First-principles data

Crystal  Symmetry  System  Functional  Largest wavenumber from the one-atom partial Hessian (rest of the lattice frozen) [cm-1]
HfSiO4 (hafnium orthosilicate)  I41/amd  titanium incorporated on the hafnium sublattice adjacent to phosphorus incorporated on the silicon sublattice (TiHf–PSi), charge -2, C1 symmetry, atom: the defect's P, with 3 O and 1 Si as neighbours  RPBE at r2SCAN's lattice  665